Simulation summary

cubic strontium boride (No. 221), with the lattice vectors of LaB6
functional: r2SCAN meta-GGA
lowest optical phonon at the zone centre (negative if imaginary): 181.0 cm⁻¹

orthorhombic NbTaAg2S6 (No. 26)
functional: HSE06 hybrid DFT
calculated smallest direct gap: 1.239 eV